First-principles data

According to PBE+D3, an atomically thin sheet of As2Se3 has a conduction band minimum below the vacuum level of 3.8 eV.